* α-GeSe in Pnma, orthorhombic, Cr interstitial defect (Cr_i): r2SCAN+rVV10 (remark: a lower state may be missing) local moment on the Cr atom (charge -1, in its PAW sphere) 2.87 μB